{"formula": "ordered NaBr0.2I0.8", "sg": "I4/mmm, no. 139", "case": "tellurium atom occupying an iodine lattice site (Te_I) (site 2 of 2), site fraction 1/12", "xc": "HSE", "cell parameter a [angstrom]": 4.527, "lattice constant c [angstrom]": 32.22, "mean distance between the dopant and its 6 nearest neighbours [angstrom]": 3.301, "relative variation of the volume per atom [%]": 0.558}
{"formula": "melilite-type Sr2MnGe2OS6", "case": "chlorine atom occupying an oxygen lattice site (Cl_O), site fraction 1/4", "xc": "r²SCAN", "remark": "not the ground state", "energy of substitution [eV]": 3.62}
{"formula": "Ta2MoAlN2", "sg": "P4/nmm", "case": "Fe substituting for Al, 1 in 8", "xc": "r²SCAN+rVV10", "N(E) within ~0.4 eV of EF [states/eV per atom]": 0.282}
{"formula": "CsAuCdSe2", "sg": "C2/m, no. 12", "xc": "HSE", "calculated width of the largest electronic gap close to EF [eV]": 2.696, "calculated highest occupied to lowest unoccupied eigenvalue gap [eV]": 2.696}
{"formula": "ferrous pyrophosphate (Fe2P2O7)", "case": "(010)-cut slab, ≈12 Å thick, Fe → Cr substitution at the outermost Fe sites", "xc": "GGA-PBEsol", "highest spin moment of any atom [Bohr magnetons]": 3.429}
{"formula": "cubic double perovskite Ba2UZnO6", "case": "neutral uranium antisite on the zinc site, 40-atom host supercell", "xc": "GGA-PBEsol", "greatest distance moved by any host atom [angstrom]": 0.479}
{"formula": "germanium diselenide (GeSe2)", "sg": "I-42d, no. 122", "case": "cobalt atom occupying a germanium lattice site (Co_Ge), site fraction 1/10", "xc": "r²SCAN", "net spin magnetic moment per cell [Bohr magnetons]": 3, "highest spin moment of any atom [Bohr magnetons]": 1.942}
{"formula": "TiCo2P2", "sg": "P-3m1, no. 164", "case": "(11-20)-oriented surface, 3.6 Å thick film", "xc": "PET-OMat-S (machine-learned potential)", "surface energy per unit area [J/m²]": 1.77}
{"formula": "HfSn2S6", "sg": "P-31m", "case": "sheet, 3 layers", "xc": "rVV10", "cleaving energy [J/m²]": 0.36}
{"formula": "delta-Pd2Al3", "case": "(10-10)-oriented surface, 18.2 Å thick film", "xc": "GGA-PBEsol", "calculated band-gap energy [eV]": 0.00}
{"formula": "IrSn2", "sg": "Fm-3m, no. 225", "case": "bismuth atom occupying a tin lattice site (Bi_Sn), site fraction 1/16", "xc": "optB88-vdW", "remark": "doubtful: it includes the strain energy of another functional's geometry", "energy of substitution [eV]": 0.50}
{"formula": "Rh4Pt5", "sg": "I4/mmm, no. 139", "xc": "r²SCAN-L", "N(E) within ~0.2 eV of EF [states/eV per atom]": 1.860}